First-principles data

| formula | space group | system | functional | remark | E_form [eV] |
|---|---|---|---|---|---|
| Pd4Sn | No. 43 | neutral vacancy on the Pd sublattice (12-fold site), 30-atom host supercell, Pd-rich regime | SG4 | doubtful: it includes the strain energy of another functional's geometry | 1.25 |
| SrCaPt | No. 216 | neutral vacancy on the Pt sublattice, 48 atoms per supercell, pure elements as reference | DFT (LDA) | doubtful: it includes the strain energy of another functional's geometry | 1.90 |